Computed values

[r²SCAN+rVV10//rev-vdW-DF2] Hf(NH₂)(HF)F₂(ads) → Hf(NH₂)F₂(ads) + HF(ads) on mixed-terminated (Hf/N) HfN(100) (remark: the same calculation in rev-vdW-DF2 missed its lab check; freeing the products takes more than this barrier; a reactant or product has no intact minimum): activation barrier from the adsorbed reactant = 0.06 eV
[LAK on r²SCAN geometries] amorphous Ga-Zn oxide (Ga:Zn = 2:1), Zn atom (bonded to 4 O; 3.99 Å from the defect) at interstitial H (charge -1; as H on metal; nearest metals Ga at 1.6 Å, Ga at 2.5 Å, Ga at 2.9 Å, Ga at 3.0 Å and Ga at 3.2 Å) (remark: such values missed their lab check; a learned potential made the glass; usually not the lowest form at this charge): quadrupole coupling C_Q of ⁶⁷Zn = 26.9 MHz
[DD-RSH-CAM] InAl3P4 (P-43m), Ge on P's site, an ordered alloy (remark: this method missed its lab check on levels): emission width at 300 K (electron capture at charge 0) = 0.33 eV
[r²SCAN] cubic GaP (F4̄3m, cubic), O_P at the Ga-core Lomer edge dislocation, Burgers vector 1/2⟨110⟩, line along ⟨110⟩, glide plane (001), core structure: 5/7 ring, one defect per 15.4 Å of line (remark: this method missed its lab check in Si; includes the potential of a charged line, which depends on the cell; the crystal between the cell's cores is strongly sheared): binding energy to the dislocation (positive if they attract, charge +1) = 1.88 eV